YMg4Ga2 in P42/mnm
functional: r2SCAN
crystal density: 3.59 g/cm³
energy relative to competing phases: 46 meV atom⁻¹
energy of cohesion: 2.66 eV/atom
DOS at EF: 0.44 per eV per atom

AgAu7 in Fm-3m, (111) surface
functional: RPBE
E_ads(H) from RPBE: 0.314 eV
CO adsorption energy (RPBE): 0.09 eV
RPBE-calculated ΔE_ads(H) − ΔE_ads(CO): 0.22 eV